Calculated properties

Within DFT-r2SCAN, Mg2CdZn2Se5 (Imm2) is found to have a hole effective mass (harmonic mean over directions) of 0.456 m₀.